First-principles data

crystal	symmetry	case	method	remark	result	experimental value
Nb2MnFeIr2Al2	P-4m2	+1.5% biaxial strain in the (001) plane	DFT (PBEsol)	-	net moment 0.11 μB per atom	-
Y₂Co₆Al₃B	P6̄m2, #187	-	DFT (r2SCAN)	-	density 6.267 g/cm³; mean distance to the nearest neighbour 2.349 Å; lattice constant a 5.191 Å; lattice constant c 7.076 Å; mean distance from the Co site to its 8 nearest neighbours 2.458 Å	-
MgSnP₂O₈	C2/m, #12	(010) in-plane biaxial strain of +1%	hybrid DFT (HSE06)	-	theoretical smallest direct gap 4.967 eV	-
GaAl₄As₂Sb₃	I4̄m2, #119	-	PBEsol+D3(BJ)	-	hole mass (harmonic mean over directions) 0.169 m_e	-
Sn3InN2	P63/mmc	at 16 GPa	DFT (PBEsol)	-	volume 15.6 Å³ per atom	-
BiAsSb₂S₃Te₃	Pm, #6	-	DFT (LDA)	doubtful: it includes the strain energy of another functional's geometry	energy of formation -0.14 eV per atom	-
InSbO₄	Cmmm, #65	fixed BiSbO₄ cell	CHGNet 0.3.0 (machine-learned potential)	-	bulk modulus 75 GPa	-
Bi₂MoO₆	Aea2, #41	-	DFT (r2SCAN)	-	density 8.001 g/cm³; mean distance to the nearest neighbour 1.974 Å; lattice constant a 5.565 Å; lattice constant b 16.32 Å; lattice constant c 5.574 Å; mean distance from the Mo site to its 6 nearest neighbours 1.964 Å	Bi2MoO6 (koechlinite, Pca21): density = 8.29 g/cm³ (calculated from X-ray cell)
Sb₂Ga₂SSe₅	Cm, #8	under uniaxial strain of +1.5% in the [001] direction	rev-vdW-DF2	-	energy relative to the unstrained cell 0.918 meV/atom; uniaxial stress, positive in tension 0.870 GPa	-
FeCoAl	I4mm, #107	-	RPA@PBEsol	doubtful: it includes the strain energy of another functional's geometry	energy of formation -0.22 eV per atom	-
CaGa₂Se₂Te₂	Cccm, #66	-	SCAN+rVV10	-	hole mass (harmonic mean over directions) 0.529 m_e	-
Sc₂VPO₈	Amm2, #38	-	DFT (r2SCAN)	doubtful	energy of formation -3.14 eV per atom	-